Calculated properties

NbNiTe5 (space group Cmcm), r2SCAN structure, axes a < b < c; hybrid DFT (HSE06) (remark: without dispersion, so weakly bound layers or chains may lie too far apart); mean Fermi velocity: 7.79 ×10⁵ m/s
Rh3Te2 (space group Cmcm, orthorhombic), r2SCAN structure, axes a < c < b; DFT (r2SCAN); mean Fermi velocity: 4.63 ×10⁵ m/s